## C replacing O in the Mo(110) / a-Al₂O₃ / Mo(110) stack with 6.2 O atoms per nm² in excess, interface #1, 0.9 Å from the electrode's outermost atomic layer, first shell of 1 Al and 3 Mo, 8.9×10¹³/cm²
hybrid DFT (HSE06) results
remark: one site in one model; the defect moves or rebonds away from this site; includes another atom's leaving its site
ΔN_Bader of the electrode due to the defect (positive for electrons gained): -0.36
QTAIM atomic charge of C: -1.82 e

## Cl occupying one O site in a stack of orthorhombic-phase Hf₀.₅Zr₀.₅O₂ between (111)-oriented TiN electrodes, interface #1, 1.6 Å from the electrode's outermost atomic layer, first shell of 3 Ti and 1 Zr, 6.3×10¹³/cm²
DFT (PBEsol) results
remark: one site in one model; the defect moves or rebonds away from this site
ΔN_Bader of the electrode due to the defect (positive for electrons gained): 0.39
QTAIM atomic charge of Cl: -0.91 e

## F_i in an Ru(0001)/a-Al₂O₃/Ru(0001) stack, N = 10.5×10¹³ cm⁻², 2.2 Å from the electrode's outermost plane at interface 1
DFT (PBEsol) results
remark: one site in one model
ΔN_Bader of the electrode due to the defect (positive for electrons gained): -0.58
QTAIM atomic charge of F: -0.84 e

## extra N atom at an interstitial site in a stack of monoclinic HfO₂(001) between TaN(001) electrodes, N = 7.5×10¹³ cm⁻², 2.2 Å from the electrode's outermost plane at interface 1
DFT (r2SCAN) results
remark: one site in one model; includes another atom's leaving its site
ΔN_Bader of the electrode due to the defect (positive for electrons gained): -0.16
d(N–Hf), shortest bond of the N atom: 2.01 Å
QTAIM atomic charge of N: -1.68 e

## O vacancy in a sandwich of monoclinic HfO₂(010) between W(110) electrodes, interface #2, 1.3 Å from the electrode's outermost atomic layer, first shell of 1 Hf and 3 W, 9.4×10¹³/cm²
LAK results
remark: one site in one model
ΔN_Bader of the electrode due to the defect (positive for electrons gained): 1.01

## N replacing O in amorphous Al₂O₃ between platinum (111) electrodes, interface #1, 1.1 Å from the electrode's outermost atomic layer, first shell of 2 Al and 1 Pt, 9.9×10¹³/cm²
DFT (PBEsol) results
remark: one site in one model; the defect moves or rebonds away from this site
ΔN_Bader of the electrode due to the defect (positive for electrons gained): -0.04
QTAIM atomic charge of N: -1.02 e

## interstitial H in a stack of amorphous HfO2 between Pt(111) electrodes, 1.9 Å from the electrode's outer plane at interface 1, 9.9×10¹³ per cm²
DFT (PBEsol) results
remark: one site in one model
ΔN_Bader of the electrode due to the defect (positive for electrons gained): 0.41
QTAIM atomic charge of H: 0.56 e

## interstitial O in a stack of amorphous Al2O3 between W(110) electrodes, 1.5 Å from the electrode's outer plane at interface 2, 8.8×10¹³ per cm²
LAK results
remark: one site in one model; unstable Bader basins
ΔN_Bader of the electrode due to the defect (positive for electrons gained): -1.17
QTAIM atomic charge of O: -1.41 e

## La on Hf's site in a stack of monoclinic HfO2(001) between TiN(111) electrodes, 2.7 Å from the electrode's outer plane at interface 1, at a site bonded to 6 O, 6.3×10¹³ per cm²
LAK results
remark: one site in one model
ΔN_Bader of the electrode due to the defect (positive for electrons gained): 0.49
QTAIM atomic charge of La: 1.94 e

## V_O in an amorphous-ZrO₂ stack between TiN(001) electrodes, interface #1, 4.1 Å from the electrode's outermost atomic layer, in amorphous ZrO₂, CN = 4 (Zr), 8.6×10¹³/cm²
hybrid DFT (HSE06) results
remark: one site in one model; includes another atom's leaving its site; the defect moves or rebonds away from this site
ΔN_Bader of the electrode due to the defect (positive for electrons gained): 1.15
closest Zr-Zr approach across the vacancy: 3.55 Å

## N-for-O substitution in the TiN(001)/a-SiO₂/TiN(001) stack (excess O: 1.7 nm⁻²), interface #1, 1.9 Å from the electrode's outermost atomic layer, first shell of 2 Si and 1 Ti, 8.6×10¹³/cm²
DFT (r2SCAN) results
remark: one site in one model
ΔN_Bader of the electrode due to the defect (positive for electrons gained): -0.44
d(N–Si), shortest bond of the N atom: 1.64 Å
QTAIM atomic charge of N: -2.20 e

## an O vacancy in a stack of orthorhombic Hf0.5Zr0.5O2 between W(001) electrodes, 4.1 Å from the electrode's outer plane at interface 1, in the orthorhombic Hf0.5Zr0.5O2, at a site bonded to 1 Hf + 2 Zr, 7.5×10¹³ per cm²
DFT (r2SCAN) results
remark: one site in one model
ΔN_Bader of the electrode due to the defect (positive for electrons gained): -0.02
minimum Zr–Hf separation across the vacancy: 3.44 Å